Task: estimate the PBE+D3(BJ) result for a nanosheet of Nb₄SiTe₄ (Pbam) (2-layer).
Answer: cleavage energy 0.50 J/m2

Q: What does PBE give for TiTaGe₂ (010) (Amm2) (film 6.1 angstroms in thickness)?
A: The mean distance to the closest neighbouring atom is 2.627 angstrom, the extent of the slab's atomic coordinates along the surface normal is 4.402 angstrom and the minimum distance between any two atoms is 2.602 angstrom.

Q: What does PET-MAD-S 1.6 (machine-learned potential) give for a neutral silicon vacancy (V_Si) (site 8 of 8) in SnGeSi₈ (R3m) (supercell size: 30 atoms, reference: pure elements)?
A: The formation energy is 3.28 eV.

Q: What does PBE0@PBE give for the (100) surface of ZrO2 (P42/nmc) (7.2 Å film)?
A: The CBM depth below vacuum is 1.36 eV.
When ZrO2 (phase not stated) is measured, the electron affinity is 2.4 eV.

Q: What does rev-vdW-DF2 give for Al₃GaNAs₃ (Cm)?
A: The hole effective mass mh* harmonically averaged over directions is 0.216 m_e.

Q: What does LDA give for Mg₃Ni₂₀B₆ (Fm3̄m) (remark: doubtful)?
A: The D(E) averaged from about 0.4 eV below to about 0.4 eV above EF is 0.718 states/eV per atom.

Q: What does GW (G₀W₀@PBE) give for CuAu-ordered AlGaAs2 (P-4m2)?
A: The calculated Eg is 1.72 eV.

Task: estimate the PBE result for In substituting for Mg (12-fold site) in Mg17La2 (P63/mmc) (1 in 34).
Answer: substitution energy -0.53 eV

Q: What does MS2 give for NaSbTe₂ (112̄0) (R3̄m) (film 10.9 angstroms in thickness)?
A: The E_vac − E_VBM is 4.56 eV.

Q: What does HSE06 give for a nanosheet of BiIn₂SbTe₆ (Cm) (1-layer) (remark: doubtful: the step to a band edge, which was taken from another method's bands, may not hold here)?
A: The calculated smallest valence-to-conduction band gap at the same k-point is 0.402 eV.

Task: estimate the PBE result for a neutral silicon vacancy (V_Si) in Ru₂GeSi (P2₁) (supercell size: 32 atoms, reference: pure elements).
Answer: formation energy 2.90 eV

Task: estimate the r2SCAN result for a niobium atom occupying a titanium lattice site (Nb_Ti) in NaLaTi₂O₆ (I4̄2m) (x_Nb = 12.5%) (remark: doubtful: the moment doesn't fit the electron count, so bands are partly filled on this k-mesh).
Answer: calculated largest spacing between adjacent energy levels near the Fermi level 2.564 eV and calculated highest occupied to lowest unoccupied eigenvalue gap 0.000 eV

Task: estimate the PBEsol result for a neutral germanium vacancy (V_Ge) in ZnGeN₂ (R3m) (biaxial ε∥ = -0.8%, (0001) plane in the ordered lattice's basis, cell size 28 atoms) (remark: doubtful: the moment doesn't fit the electron count, so bands are partly filled on this k-mesh).
Answer: calculated largest spacing between adjacent energy levels near the Fermi level 0.539 eV and calculated highest occupied to lowest unoccupied eigenvalue gap 0.000 eV
In the lab, undoped ZnGeN2 (Pna21) shows a band gap of 3.4 eV (direct).

Task: estimate the EAM (force field) result for the (10-11) surface of Fe2Ni3 (R-3m) (4.3 Å film).
Answer: surface energy γ 1.86 J/m2

Task: estimate the PBE+D3(BJ) result for a neutral sulfur vacancy (V_S) (next to 3 Nb) in NbWS₂Se₂ (P3m1) (supercell size: 24 atoms, reference: pure elements).
Answer: formation energy 3.09 eV

Task: estimate the LDA result for a nanosheet of Ga₂SeS (P3m1) (1-layer) (remark: doubtful).
Answer: CBM depth below vacuum 4.05 eV

Task: estimate the SevenNet-l3i5 (machine-learned potential) result for Be₂Si₂AsP₃ (Pm).
Answer: Hill-averaged shear modulus GH 43.64 GPa, modulus of elasticity (Hill average) 110.3 GPa, highest Γ-point phonon frequency of the simulation cell 615.1 1/cm and enthalpy of mixing ΔH_mix from the R3m end members BeSiP₂ and BeSiAs₂ 14.21 meV per atom

Task: estimate the PBEsol+D3(BJ) result for a neutral Si vacancy in MgSiO3 (R3c) (40-atom cell, from the pure elements) (remark: doubtful: it includes the strain energy of another functional's geometry).
Answer: formation energy 14.36 eV

Q: What does PBE give for Co₂B (I4/mcm) (remark: doubtful: it includes the strain energy of another functional's geometry)?
A: The ΔHf is -0.24 eV per atom.

Q: What does LAK give for a nitrogen atom occupying an oxygen lattice site (N_O) (site 3 of 3) in Ruddlesden–Popper Sr₃Ti₂O₇ (x_N = 14.3%)?
A: The M_tot per cell is 1 Bohr magnetons and the maximum spin magnetic moment on a single atom is 0.583 Bohr magnetons.

Q: What does rVV10 give for Ge3Si3N8 (Pm)?
A: The calculated largest spacing between adjacent energy levels near the Fermi level is 2.938 eV and the calculated highest occupied to lowest unoccupied eigenvalue gap is 2.938 eV.

Q: What does SCAN give for a neutral hafnium antisite on the silicon site (Hf_Si) (site 2 of 2) in HfZrSi₂O₈ (I4̄m2) (supercell size: 36 atoms, reference: pure elements) (remark: doubtful: it includes the strain energy of another functional's geometry)?
A: The formation energy is 1.47 eV.

Task: estimate the PBE result for a neutral Ge vacancy in alpha-GeTe (R3m) (32-atom cell).
Answer: average outward displacement of the defect's nearest neighbors 0.056 angstrom and largest atomic shift in the host crystal 0.137 angstrom

Q: What does PBE give for a zinc atom occupying a lithium lattice site (Zn_Li) (3-fold site) in Li₂HfWO₆ (R3) (site fraction 1/8) (remark: doubtful)?
A: The M_tot per cell is 0.247 Bohr magnetons and the maximum spin magnetic moment on a single atom is 0.097 Bohr magnetons.

Q: What does PBE give for NiAs-type AuSn (101̄0) (film 11.3 angstroms in thickness) (remark: doubtful: it includes the strain energy of another functional's geometry)?
A: The surface energy γ is 0.56 J/m2.

Q: What does HSE06@PBE give for a sulfur atom occupying a selenium lattice site (S_Se) in WMoSe₂Te₂ (P6̄m2) (site fraction 1/8)?
A: The calculated largest spacing between adjacent energy levels near the Fermi level is 0.759 eV and the calculated highest occupied to lowest unoccupied eigenvalue gap is 0.759 eV.

Q: What does PBE give for VGeO₄ (010) (Cmmm) (film 9.7 angstroms in thickness)?
A: The mean distance to the closest neighbouring atom is 1.868 angstrom, the extent of the slab's atomic coordinates along the surface normal is 8.828 angstrom and the minimum distance between any two atoms is 1.796 angstrom.

Task: estimate the PBEsol result for Hf₂TiC₃ (P3̄m1).
Answer: average volume per atom 11.5 Å^3/atom

Q: What does r2SCAN give for a silver atom occupying a magnesium lattice site (Ag_Mg) in Mg₂Zn₃O₅ (R3̄m) (site fraction 1/8)?
A: The a-axis length is 3.022 angstrom, the length of lattice vector c is 36.89 angstrom, the ⟨dNN⟩ (dopant site, 6-fold coordination) is 2.251 angstrom and the relative change in volume per atom is 1.843 %.

Q: What does rSCAN give for a neutral Co-on-Ni antisite in TiCoNiSi6 (P3m1) (36-atom cell)?
A: The D(E) averaged from about 0.4 eV below to about 0.4 eV above EF is 0.265 states/eV per atom.

Task: estimate the PBE result for a niobium atom occupying a tantalum lattice site (Nb_Ta) in TaWS₄ (P3̄m1) (site fraction 1/6) (remark: doubtful).
Answer: D(E) averaged from about 0.4 eV below to about 0.4 eV above EF 0.321 states/eV per atom

Q: What does PBE give for an arsenic atom occupying a germanium lattice site (As_Ge) (next to 3 Ge and 1 Si) in SiGe (P2₁/m) (biaxial ε∥ = -1.2% in (001) ({110} in cubic indices), 1/16 substitution)?
A: The a-axis length is 5.532 angstrom, the lattice constant b is 3.925 angstrom, the length of lattice vector c is 8.030 angstrom, the ⟨dNN⟩ (dopant site, 4-fold coordination) is 2.498 angstrom and the relative change in volume per atom is 0.578 %.